crystal; case; theory; remark; result
a shorted capacitor of tetragonal (P4mm) BaTiO3 (001) between RuO2-ended SrRuO3(001) electrodes; 17 cation planes thick, ending in BaO, cubic perovskite SrRuO3 strained to fit the film, abrupt single-domain model, with Ca in place of all the outermost cations at its top interface, polarized away from the top interface, at the interface that the polarization points toward; r2SCAN+rVV10; not checked against measurements; "areal density of contacts from the film's O to the electrode's Ru 6.4 per nm²; shortest length of contacts from the film's O to the electrode's Ru 2.06 Å; mean length of contacts from the film's O to the electrode's Ru 2.06 Å; areal density of contacts from the film's Ba to the electrode's O 25.4 per nm²; shortest length of contacts from the film's Ba to the electrode's O 2.81 Å; mean length of contacts from the film's Ba to the electrode's O 2.81 Å"
ferroelectric o-phase (Pca21) Hf₀.₅Zr₀.₅O₂ (111) layer between two grounded Ru (0001) contacts; 6 cation planes thick, ordered alloy, hcp Ru strained to fit the film, abrupt single-domain model, polarization counted from cubic fluorite, with 1/2 F added for each outermost cation at its top interface, polarized toward the top interface, at the interface that the polarization points toward; r2SCAN+rVV10; "not checked against measurements; the film reconstructed here"; "areal density of contacts from the film's O to the electrode's Ru 8.8 per nm²; shortest length of contacts from the film's O to the electrode's Ru 2.04 Å; mean length of contacts from the film's O to the electrode's Ru 2.17 Å; areal density of contacts from the film's F to the electrode's Ru 2.2 per nm²; shortest length of contacts from the film's F to the electrode's Ru 2.07 Å; mean length of contacts from the film's F to the electrode's Ru 2.07 Å"